First-principles data

Within r²SCAN, La2Pt2In (P4/mbm) is found to have a N(E) within ~0.4 eV of EF of 0.602 states/eV per atom.